We ran r²SCAN+rVV10 on Ti adatom on suspended graphene with a 5-7 tilt grain boundary (misorientation angle 21.8°) (remark: this method missed its lab check) and found that its binding energy at the most stable site, relative to the free atom (positive = bound) is 2.50 eV, its relative energy of the permeation transition state (reference: isolated atom) is 2.11 eV, its energy at the most stable site relative to bulk Ti is 2.38 eV, its transition-state energy for passing through the sheet, relative to bulk Ti is 6.99 eV, its energy of the lowest-energy site referenced to the adatom on the pristine sheet is -1.00 eV and its ETS for penetration vs. adatom on the pristine sheet is 3.61 eV.